Calculated properties

diamond cubic Si in Fd-3m, Ga on Si's site next to a vacancy of Si, charge -1, spin 1, about C3v symmetry, nucleus: Si with 3 Si at 2.37 Å, with the most spin, mean of 3 alike / HSE (remark: the isotropic part lacks core polarization) / ²⁹Si isotropic hyperfine coupling constant -228 MHz / anisotropic part b of the silicon-29 hyperfine interaction (where A∥ = a + 2b) -19.2 MHz
gas-phase dissociative electron attachment e⁻ + MoCl(PMe3) → Mo(PMe3)⁻ + Cl / ωB97M-V//ωB97X-D3(BJ) (remark: not checked against measurements) / reaction threshold energy from thermochemistry at 0 K 4.86 eV
amorphous indium gallium zinc oxide with an atomic ratio of In:Ga:Zn = 2:1:1, In atom (with a share of the trapped electrons; neighbours O at 2.13, 2.16, 2.17 and 2.39 Å; nearest metal Zn at 2.88 Å; 1.91 Å from the defect) at an O vacancy (charge 0; the missing O was bonded to 2 In and 2 Zn; nearest metals Zn at 1.6 Å, In at 1.9 Å, In at 2.2 Å, Zn at 2.4 Å and In at 3.5 Å) / r²SCAN ΔSCF (remark: not checked against measurements; a learned potential made the glass) / core-electron binding energy shift ΔCEBE of In 3d from the In mean in the defect-free film 0.06 eV
CHCN/HfN(100) with mixed Hf/N termination / rev-vdW-DF2 (remark: the program warned about an electronic state) / shortest C–Hf bond length between adsorbate and surface 2.24 Å / shortest N–Hf bond length between adsorbate and surface 2.12 Å / internal C-H bond length of the adsorbate 1.09 Å / carbon–carbon bond length in the adsorbate 1.33 Å / internal C-N bond length of the adsorbate 1.22 Å
clean TiN(100), reaction IMe → C5H8N2* (in which its C bonds to the surface's N; IMe = 1,3-dimethylimidazol-2-ylidene), 1.16 nm² cell, gas at 10 Pa / transition-state theory on rev-vdW-DF2//r²SCAN+rVV10 (remark: this method missed its lab check on sticking probabilities) / log10 of the rate constant from the adsorbed state in s⁻¹ at 250 °C 4.5
α-AlF3 in R-3c, interstitial Ni / DD-RSH-CAM (remark: a lower state may be missing; less sure for a partly filled d or f shell; the carriers may be the host's own; a charge may not be stable; the host's gap may be too wide; the guest may have taken a host atom's site; this method missed its lab check) / ε(3+/2+) − E_v 2.01 eV / E_c − ε(3+/2+) 13.51 eV
reaction Mo(C6H6)(g) + e⁻ → Mo⁻(g) + C6H6⁺(g) + e⁻ / CCSD(T)//ωB97X-D3(BJ) (remark: not checked against measurements; some of this molecule's thresholds have a large triples correction) / reaction threshold energy from thermochemistry at 0 K 9.84 eV
initially bare Rh(100), after adsorbing 13.9 O per nm², reaction 1/2 O2(g) → O(surface), 1.15 nm² cell / rev-vdW-DF2//r²SCAN+rVV10 (remark: r2SCAN+rVV10 missed its lab check; a rebuilt layer, which a real surface needn't reach) / average reaction energy from zero to this coverage -1.67 eV / mean ΔE_rxn from 10.5 nm⁻² up to this coverage -1.23 eV